Computed values

The band of the C-H stretch of CH bonded to three Si (one mode per cell) at the reacting site after the step PH3(g) → PH2* + H* (at the two atoms of one dimer (bare Si and bare C)) on pristine Si(001)(2×1) (2.4 nm² supercell) was studied in PBEsol (remark: the product may have lower forms), where its harmonic frequency equals 2948 1/cm.
Within PBEsol, the band of the Si-H stretch of SiH3 bonded to O (the lower in wavenumber of 2 such; one mode per cell) at the reacting site after the step O-H* + SiH3(NiPr2) → O-SiH3* + HNiPr2 on a-SiO₂ (4.1 OH/nm²) (1.5 nm² supercell) (remark: such values missed their lab check in r2SCAN+rVV10; one small patch, and a learned potential made the glass; the product may have lower forms) is found to have a harmonic frequency of 2089 1/cm.